Computed values

- Hf2ZrN4 in Cmcm, no. 63: strained cells' stresses (r²SCAN) P-wave modulus (AMSET input) 431 GPa
- Ag2InGaTe4 in I-4, temperature: 900, bands: hse06, carriers: holes, doping: 19: strained cells' stresses (r²SCAN+rVV10) P-wave modulus (AMSET input) 67 GPa
- BaCeAs2 in Fd-3m, no. 227, temperature: 600, bands: hse06, carriers: holes, doping: 19: strained cells' stresses (r²SCAN+rVV10) P-wave modulus (AMSET input) 101 GPa
- Cd3Se2S in Cc, no. 9: strained cells' stresses (r²SCAN+rVV10) P-wave modulus (AMSET input) 77 GPa